Computed values

[ωB97M-V/C-PCM//B3LYP-D4] cleavage of the Zr–O bond by HF in water for the Zr(OH)F2-OZr(OH)3 cluster model of ZrO2, explicit solvation by 3 further H2O, 1 mol dm⁻³ etchant, mechanism in which the metal first coordinates the new ligand (remark: this method missed its lab check; the change with temperature is unreliable; the metal has fewer neighbors than in many solids, so may react far more easily than its film; the metal may hold too few waters; ωB97M-V's barriers on metals are below measured ones; forms with a further bridge, which can be much lower, were left out): log10 of the Eyring rate constant per bond (s⁻¹) at 80 °C and 1 M etchant = 3.2
[r2SCAN+rVV10] OH-terminated amorphous SiO2 (4.1 OH nm⁻²), band of the antisymmetric C-H stretch of CH3 bonded to N (the highest in wavenumber of 3 such; one mode per cell) at the reacting site before the step O-H* + (O)2Hf(NEtMe)2* → (O)3Hf(NEtMe)* + HNEtMe (earlier: Hf(NEtMe)4 binds at O-H and loses NEtMe as HNEtMe, then the grafted group loses NEtMe as HNEtMe to another O-H), 1.5 nm² per periodic cell (remark: not checked against measurements; one small patch, and a learned potential made the glass): IR intensity per cell with the field normal to the surface = 3.2 km/mol
[transition-state theory on HSE06-D3(BJ)//r2SCAN+rVV10] AlAs(110) slab, otherwise clean, reaction H* + H* → H2(g) (recombinative desorption) at two bonded surface atoms (Al-H and As-H), A_cell = 1.36 nm² (remark: r2SCAN+rVV10 missed its lab check on barriers; a higher saddle may lie on the way): decimal log of the per-second rate constant for surmounting the reaction barrier at 400 °C = 4.1, decimal log of the per-second rate constant for surmounting the reaction barrier at 550 °C = 5.7, decimal log of the per-second rate constant for surmounting the reaction barrier at 700 °C = 6.9
[RPBE on rescaled r2SCAN geometries] AuAl2 (Fm-3m), free-standing 0.64 nm thick (110) film, 3 atomic layers, 300 K, current along [001] (remark: not checked against measurements): ballistic conductance per unit width G/W = 6.34 G₀/nm, conductance per unit cross-section in the ballistic limit = 0.760 ×10¹⁵ S/m², per-area ballistic conductance ratio (G/A)/(G/A)_bulk = 1.05, ratio of electrical conductivity to that of the bulk for a common constant relaxation time = 0.797
[DFT (r2SCAN)] rhenium (Re) (#194), tensile loading in the [2-1-10] direction, uniaxial stress state (remark: in r2SCAN the structure is unstable, or nearly so, even before it's strained; the structure may change to another form before the highest stress): stored elastic energy at 8.1% elongation = 87.3 meV/atom, stored elastic energy at 8.8% elongation = 96.8 meV/atom, stored elastic energy at 10% elongation = 116.2 meV/atom, stored elastic energy at 12.5% elongation = 157.5 meV/atom, stored elastic energy at 14.2% elongation = 186.6 meV/atom, stored elastic energy at 15% elongation = 200.7 meV/atom
[r2SCAN+rVV10//rev-vdW-DF2] adsorbed TiI on Al-terminated Al3Ti(110) carrying 10.7 pre-adsorbed C per nm², slab cell with a surface area of 1.4 nm² (remark: the same calculation in rev-vdW-DF2 missed its lab check on clean surfaces; the surface itself rearranges; the layer has a lower arrangement that the search missed; may include a further rebuilding of the surface): formation energy E_f with respect to solid titanium and gaseous HI and H2 = -4.08 eV
[hybrid DFT (HSE06)] single oxygen vacancy near the interface between (100)-oriented orthorhombic HfO2 and the amorphous SiO2 beneath it, distance to interface 1 = 5.7 Å, in a-SiO2, Si coordination number 2 (remark: one site in one model; a metastable level; includes a wider rearrangement of the stack; not converged with the cell's size; this method missed its lab check): vertical -2→-1 CTL above the VBM of o-HfO2 = 3.44 eV, ionic relaxation energy in charge state -1 after a vertical transition from charge state -2 = 1.50 eV, configuration coordinate displacement ΔQ for the -1/-2 transition = 2.6 amu^½ Å
[r2SCAN with semicore states] amorphous In-Ga-Zn-O (In:Ga:Zn = 1:1:4), O atom (bonded to 1 In and 2 Zn at 1.92 to 2.06 Å), quenched, defect-free, sample ID 5 (remark: such values missed their lab check; a learned potential made the glass): NQCC C_Q for ¹⁷O = 3.81 MHz
[r2SCAN ΔSCF on r2SCAN+rVV10 geometries] hydroxylated m-HfO2(-111) with terminal and bridging OH coverages of 2.3 and 2.3 nm⁻², surface O atom (bonded to 2 Hf, and to Sn of the adsorbate; 0.6 Å below the adsorbate-free surface's top heavy atom) beside the adsorbed product of the step O-H* + O-Sn(NMe2)3* → (O)2Sn(NMe2)2* + HNMe2 (earlier: Sn(NMe2)4 binds at O-H and loses NMe2 as HNMe2), surface coverage 0.76 nm⁻² (remark: its lab check passed, but had no case like this; the product may have lower forms): O 1s core ionization energy (relative to the vacuum level of the surface with no adsorbate, calibrated using one experimental peak) = 535.57 eV, O 1s binding energy shift relative to the substrate peak = 0.37 eV, initial-state contribution to the O 1s core-level shift relative to the substrate peak = 0.36 eV, final-state (screening) contribution to the O 1s binding energy shift from the substrate line = 0.01 eV
[DFT (r2SCAN)] vanadium aluminum carbide (V2AlC) (#194), vacancy-assisted platinum migration, substituting for Al, as a complex with a vacant Al site (remark: not checked against measurements; activation energies built on it missed their lab check): barrier to migration parallel to the (001) plane = 1.00 eV, highest saddle-point energy for solute jumps, relative to the most stable solute–vacancy pair = 1.00 eV
[r2SCAN ΔSCF on r2SCAN+rVV10 geometries] fluorinated wurtzite ZnO(10-10) (F coverage 11.9 nm⁻²), C atom (bonded to 2 H, O and C) of intact adsorbed EtOH, surface coverage 0.75 nm⁻² (remark: not checked against measurements; the surface is metastable, as it has a lower form): core-level C 1s binding-energy shift relative to C bonded to 2 H, O and C in gaseous EtOH = 0.09 eV, initial-state part of the C 1s shift (relative to C bonded to 2 H, O and C in gaseous EtOH) = 1.27 eV, final-state (screening) part of the C 1s shift (relative to C bonded to 2 H, O and C in gaseous EtOH) = -1.18 eV
[RPBE] a C dangling bond (backed by three C) near the interface of SiO2 on diamond(111), 0.7 Å into the diamond from interface 1, total charge 0, reaction: C• + H2 → C-H + H (remark: one path at one site in one model; not checked against measurements): energy of the initial state with respect to the neutral dangling bond plus free H2 = 0.33 eV, transition-state energy relative to the isolated neutral dangling bond and gas-phase H2 = 0.91 eV, total-energy change from separated reactants to separated products = 0.29 eV
[TASK] Ni3Sn4 (#12) (remark: not checked against measurements): spin-summed Fermi surface area = 21.4 Å⁻², Fermi velocity averaged over the Fermi surface = 7.33 ×10⁵ m/s, density of states at the Fermi level = 0.358 states/(eV atom)
[r2SCAN+rVV10] Mn in place of Ti paired with a vacancy of O at the head-to-tail 90° domain wall on (101) in tetragonal PbTiO3, 0 charge state, sites at (0.5, 0.5, 0.5) and (0.5, 0.5, 1) in units of the non-polar reference cell, wall area per defect 89 Å² (remark: not checked against measurements): Eb to the domain wall (positive if attractive) = 0.068 eV, magnitude of the defect energy difference between the two domains = 0.730 eV
[HSE06 ΔSCF] Si(001)–Si4O5N2 interface, Si atom (bonded to 4 Si at 2.34 to 2.37 Å; 2.6 Å from the defect's centre; 7.5 Å into the Si from the other interface) at interstitial H (charge -1; 7.9 Å into the Si from the interface) in a stack (remark: atoms' shifts narrowly missed their lab check; one small model of the interface; the frozen core made Si's shifts 12% too large in test molecules): Si 2p core-level shift relative to the mean binding energy inside defect-free Si = -0.57 eV
[hybrid DFT (HSE06)] Dy2O3 (Ia-3), Bi on Dy's site, on the 8a site with 6 O neighbours at a mean 2.28 Å (remark: a further charge may be stable): max. stable charge state q = 2 e, lowest value of q among the stable charge states = -2 e
[r2SCAN+rVV10 + transition-state theory with a kT/h prefactor] Si dangling bond (backed by three O) near the interface of SiO2 on Si(001) under 1.5% biaxial compression, 3.6 Å into the amorphous SiO2 from interface 2, total charge 0, reaction: Si• + H2 → Si-H + H (remark: one path at one site in one model; the same calculation in HSE06 missed its lab check): log10 of the ZPE-corrected forward rate constant in s⁻¹ at 125 °C = 8.6, log10 of the ZPE-corrected forward rate constant in s⁻¹ at 400 °C = 10.6
[BEEF-vdW + harmonic transition-state theory on rescaled rev-vdW-DF2 geometries and vibrations] N diffusion into the Pt(111) surface, adsorbed nitrogen at 10.6 atoms per nm² (5 per cell), only the most loosely bound atom below the surface, moving from its most favorable site at most 2.15 Å deep to the most favorable one between 2.15 and 4.3 Å deep (remark: not checked against measurements): decadic logarithm of the 200 °C rate coefficient in s⁻¹ = 1.8, decadic logarithm of the 300 °C rate coefficient in s⁻¹ = 3.8, decadic logarithm of the 400 °C rate coefficient in s⁻¹ = 5.2
[r2SCAN+rVV10] initially bare a-Al2O3 with 2.7 HBr adsorbed per nm², reaction HBr(g) → HBr(surface, split or whole), 1.11 nm² slab cell (remark: not checked against measurements; a rebuilt layer, which a real surface needn't reach; one patch of a glass that a learned potential made): mean energy of reaction for building up this coverage from zero = -2.01 eV, coverage-averaged reaction energy, 0.9 nm⁻² → this coverage = -1.72 eV
[harmonic transition-state theory on r2SCAN+rVV10//rev-vdW-DF2] the reaction Al(EtCp)(CH3)2* → Al(EtCp)(CH3)* + CH3* on Al/Ni-terminated NiAl(110) (remark: the same calculation in rev-vdW-DF2 missed its lab check on barriers; an adsorbate's ring lies on the surface, and has nearly left its metal): base-10 logarithm of the forward reaction rate constant in s⁻¹ at 200 °C = 8.4, base-10 logarithm of the forward reaction rate constant in s⁻¹ at 300 °C = 9.3, base-10 logarithm of the forward reaction rate constant in s⁻¹ at 400 °C = 9.8
[DFT (r2SCAN)] amorphous In-Ga-Zn-O (In:Ga:Zn = 1:4:1), O atom (bonded to 2 In and 1 Ga; 3.95 Å from the defect) at an O vacancy with one H 2.5 Å away (charge +1; as H on metal; the missing O was bonded to 3 Ga; the metals nearest to the vacant site are Ga at 1.8 Å, Ga at 2.2 Å, Ga at 2.3 Å, Zn at 2.8 Å and Ga at 3.1 Å) (remark: such values missed their lab check; a learned potential made the glass): NQCC C_Q for ¹⁷O = 5.38 MHz, electric-field-gradient (EFG) asymmetry η = 0.36
[r2SCAN+rVV10//rev-vdW-DF2] the reaction Zr(N(CH3)2)4(g) + 2 SiH3N(CH3)2(g) → ZrSi2(s) + 6 CH3NCH2(g) + 6 H2(g) (remark: this method missed its lab check, putting depositions too far uphill): ΔEel for the reaction = 8.05 eV, Gibbs free energy change at 200 °C for gaseous reactants and products each at 1 bar = 1.36 eV, Gibbs free energy change at 300 °C for gaseous reactants and products each at 1 bar = 0.20 eV, Gibbs free energy change at 400 °C for gaseous reactants and products each at 1 bar = -0.97 eV
[DFT (r2SCAN)] germanium telluride (GeTe) (#160), polar rhombohedral structure, in compression along [2-1-10], other stresses relaxed (remark: past the first instability in r2SCAN): minimum phonon frequency over q-points commensurate with a small supercell at a compressive strain of 14% (excluding acoustic modes at Γ, imaginary given as negative) = -0.41 THz, minimum phonon frequency over q-points commensurate with a small supercell at a compressive strain of 16% (excluding acoustic modes at Γ, imaginary given as negative) = -0.70 THz, minimum phonon frequency over q-points commensurate with a small supercell at a compressive strain of 18% (excluding acoustic modes at Γ, imaginary given as negative) = -1.29 THz, minimum phonon frequency over q-points commensurate with a small supercell at a compressive strain of 19% (excluding acoustic modes at Γ, imaginary given as negative) = -1.23 THz
[PBEsol at r2SCAN's lattice] zinc-blende InP (F-43m), Be on In's site next to Se on P's site, charge 0, C3v symmetry, local vibrational mode: the 2nd highest of 4 (remark: may lie within the host's longitudinal optical band): harmonic mode frequency ω (64-site supercell, Brillouin zone sampled at one point) = 364 1/cm